Calculated properties

[rev-vdW-DF2] Mo(110) (clean surface), ordered monolayer of the phosphonic acid C4H11O3P (R-PO(OH)2 → RPO3* + H2, R = butyl), 3.58 molecules per nm², 1 per cell (remark: not checked against measurements): reaction energy per molecule relative to the uncoated surface and gas-phase molecules (negative = favorable) = -3.62 eV, reaction energy per unit area relative to the uncoated surface and gas-phase molecules (negative = favorable) = -12.9 eV/nm², work function Φ of the uncoated substrate = 4.86 eV
[DFT (r2SCAN)] Si3N4, recoiling N atom, β-Si3N4 structure, on a threefold axis, bonded to 3 Si, 182-atom cell at 0 K, kicked along [-0.81 1 -0.19 -0.42], 18° from pointing at a bonded neighbour, on a line that passes 0.6 Å from the Si atom 1.6 Å ahead, one trajectory after a recoil of 32.6 eV (remark: not checked against measurements): stored energy E_stored of the displacement damage after structural relaxation = 9.64 eV
[r²SCAN+rVV10] AlN(112̄0) clean surface, reaction In (adatom) + Al (top layer) → In (top layer) + Al (adatom) (an adatom's exchange into the top layer), 1.07 nm² cell (remark: not checked against measurements): activation barrier relative to an intermediate = 3.39 eV, E_b,rev from an intermediate state = 0.35 eV
[rev-vdW-DF2] solid Ru(C6H8)(C6H6) (C6H8 has SMILES C1=CCCC=C1), molecular crystal, space group P212121, 4 formula units per primitive cell (remark: this method missed its lab check on differences between like compounds; probably too high, as the crystal has no thermal expansion or disorder; a very soft mode may overstate the entropy and pressure): entropy of sublimation at 298 K and 1 bar = 207 J/(mol K)
[rev-vdW-DF2] sublimation 1/2 Zn2(C5Me5)2(s) → ZnC10H15(g), molecular crystal, space group P-1, 2 formula units per primitive cell (remark: this method missed its lab check on differences between like compounds; probably too high, as the crystal has no thermal expansion or disorder; a very soft mode may overstate the entropy and pressure): entropy of sublimation at 298 K and 1 bar = 229 J/(mol K)
[rev-vdW-DF2//r²SCAN+rVV10] pristine TiN(100), inhibitor layer of butanoic acid (bound by nPrCOOH → C4H7O2* + ½ H2), 1.78 nm² cell (remark: r2SCAN+rVV10 missed its lab check on layers' densities and losses; its electronic state is in doubt): saturated surface coverage, with filling stopped when sites run out or the energy gain per further molecule is more than 1.6 eV below that of the first = 5.6 molecules per nm²
[r²SCAN+rVV10 with HSE06 band edges] 2H-WSe2 in P63/mmc, Er on W's site, with the pure elements as reservoirs (remark: the guest's 4f shell is frozen; not checked against measurements): formation energy for E_F in the middle of the band gap = -0.68 eV, favored charge state for the Fermi level at the gap center = -1 e
[PBEsol (partly with r²SCAN force constants) + T-matrix and Boltzmann transport] B1 magnesium monoxide, Na at the Mg position (Na_{Mg}), charge -1, no free-carrier scattering (remark: the same calculation in r2SCAN missed its lab check on dopants that give free carriers; the defect's scattering is probably a little low): phononic thermal conductivity at 300 K with 1 × 10¹⁷ defects per cubic centimeter = 54.2 W/mK, κ_L at 300 K with 1 × 10¹⁸ defects/cm³ = 54.2 W/mK, phonon contribution to the thermal conductivity at 300 K with 1 × 10¹⁹ defects per cm³ = 53.8 W/mK, lattice contribution to the thermal conductivity at 300 K with 1 × 10²⁰ defects per cm³ = 50.4 W/mK, phononic thermal conductivity at 300 K with 1 × 10²¹ defects per cubic centimetre = 36.0 W/mK
[transition-state theory on r²SCAN-D4//PBE0-D3(BJ) with Lindemann falloff] gas-phase reaction Al(CH3CH(CH3)O)Cl2 → Al(CH3)Cl2 + CH3CHO (remark: the same calculation in ωB97M-V missed its lab check on main-group rates; the saddle lies below the separated products): log10 of the first-order rate constant in s⁻¹ at 300 °C under 100 Pa of N₂ = 2.2
[r²SCAN+rVV10] wurtzite AlN, (0001) film at -3% biaxial strain (remark: not checked against measurements): longitudinal wave velocity along the c axis at constant electric displacement = 11.93 km/s
[CCSD(T)//PBE0-D3(BJ)] gas-phase reaction AlHMe2 → AlMe + CH4 (remark: not checked against measurements): enthalpy of reaction at 298 K = 98.6 kJ/mol
[PBE0-D3(BJ)] the gas-phase reaction GaMe2(OEt) → GaMe2(OH) + C2H4 (remark: not checked against measurements): one-step activation enthalpy at 298 K = 255.6 kJ/mol, ΔS‡ (298 K, 1 bar), one step = 9 J/(mol K)
[RPBE ΔSCF on r²SCAN+rVV10 geometries] adsorbate-free Co (0001) facet, C atom (in C5H5Mg; bonded to H, 2 C and Mg; one of 5 alike) of reacted MgCp2 (split into C5H5Mg (on Co) and C5H5 (on Co)), coverage 1.19 per nm² (remark: its lab check passed, but had no case like this; other products may be lower; the hole is probably overscreened in this small cell; a charge-transfer final state, so the main line may lie higher): C 1s binding energy (referenced to the Fermi level, calibrated to one measured line) = 284.54 eV
[LDA on r²SCAN+rVV10 geometries] H in place of O at the 180° domain wall on (010) in polar orthorhombic (Pca21) HfO2, with the tetragonal pattern kept and the polar layers in register, charge +1, defect at (0.25, 0.75, 0.25) of the non-polar parent's cell, 3-fold O site, one defect per 53 Å² of wall (remark: not checked against measurements; uncorrected for its images' field, which can attract the wall): E_b to the domain wall (positive if attractive) = 0.037 eV, absolute value of the defect energy difference between the two domains = 0.007 eV
[DFT (LDA)] polar orthorhombic (Pca21) HfO2 with Be on 3.12% of the cation sites and compensating vacancies on 1.56% of the O sites, (111) film at 0% biaxial strain, one quasi-random Hf31BeO63 cell, single domain, axis 1 the long one and 3 along the polarization as counted from fluorite (remark: not checked against measurements): elastic tensor component C11 = 398 GPa, elastic tensor component C22 = 389 GPa, elastic tensor component C33 = 369 GPa, elastic tensor component C23 = 128 GPa, elastic tensor component C13 = 130 GPa, elastic tensor component C12 = 162 GPa
[ωB97M-V//ωB97X-D3(BJ)] Cl⁻ formation from gaseous NiCl₂(PH₃) by electron-induced ion-pair dissociation, leaving NiCl(PH₃)⁺ (remark: not checked against measurements): E_th (thermochemical, 0 K) = 7.61 eV
[CCSD(T)//ωB97X-D3(BJ)] MnI(CO)₂ → Mn(CO)₂ + I (gas phase) (remark: not checked against measurements; spin-contaminated): bond dissociation energy D_0 = 3.04 eV
[HSE06 on r²SCAN geometries] In₂O₃ in the amorphous phase, O atom (bonded to 3 In; 2.86 Å from the defect) at interstitial H (charge -1; as a hydroxyl; nearest metals In at 2.6 Å, In at 2.7 Å, In at 2.8 Å, In at 2.8 Å and In at 3.1 Å) (remark: such values missed their lab check; a learned potential made the glass; it may ionize in a larger cell; metals trap two of the electrons, and in HSE06 such forms are almost never as stable as charge +1; includes a lasting rearrangement of the glass): electric quadrupole coupling constant C_Q of the O-17 nucleus = 6.37 MHz
[TASK on r²SCAN geometries] β-Ga2O3 (C2/m) with W on 1.67% of the Ga sites (6.3×10²⁰ cm⁻³), periodic array of neutral dopants, site beside 6 O, at the undoped r2SCAN lattice, site symmetry m, no spin-orbit coupling (remark: not checked against measurements): mean energy of the minority-spin W d level in the conduction band (above the valence band edge) = 7.23 eV, bottom of the minority-spin W d level in the conduction band (above the valence band edge) = 6.88 eV, top of the minority-spin W d level in the conduction band (above the valence band edge) = 7.58 eV, electron occupancy of the spin-down (minority) W d level in the conduction band = 0.0 %, share on W of the minority-spin W d level in the conduction band = 44 %
[HISS] defect complex of an oxygen vacancy and an added hydrogen atom near the a-SiO₂/a-InGaZnO₄ heterointerface (model 2), 1.7 Å into the amorphous SiO2 from interface 1 (remark: one site in one model; includes a wider rearrangement of the stack; its depth differs with its charge; not checked against measurements): energy required to remove the H atom to a free atom, with the Fermi level at the CBM of amorphous InGaZnO₄ = 3.43 eV
[rev-vdW-DF2] the reaction SiH2N(CH3)2* → N(CH3)2* + SiH2* on Si-terminated C54-TiSi2(111): N–Si distance in the transition state, breaking bond = 2.94 Å, imaginary frequency of the transition state (magnitude, rigid slab) = 139 cm^-1, net Bader charge on the adsorbate in the activated complex = -0.74 e, ΔE_ZPE‡ for the forward reaction = -0.08 eV
[PBE0-D3(BJ)] gaseous TiCl3(NC4H8), NC4H8: pyrrolidino: permanent electric dipole moment = 4.66 D, energy of the highest occupied molecular orbital = -7.41 eV, calculated E_gap (HOMO-LUMO) = 4.67 eV, zero-point vibrational energy = 324.4 kJ/mol, standard-state entropy at 298 K = 459 J/(mol K), harmonic wavenumber of the strongest infrared band = 481 cm^-1
[scalar-relativistic r²SCAN] isolated Sr⁰–Ir⁰ atom pair, lowest electronic state found, spin-unrestricted: expectation value of S² at a separation of 0.8 Å = 0.75, expectation value of S² at a separation of 0.9 Å = 0.75, expectation value of S² at a separation of 1 Å = 0.75, expectation value of S² at a separation of 1.1 Å = 0.75, expectation value of S² at a separation of 1.2 Å = 0.75, expectation value of S² at a separation of 1.3 Å = 0.75
[r²SCAN+rVV10] Co_3 on 2D hexagonal BN (monolayer), unreacted with the surface (remark: this method missed its lab check): energy of the heaped or upright form less the flat-lying form = -0.28 eV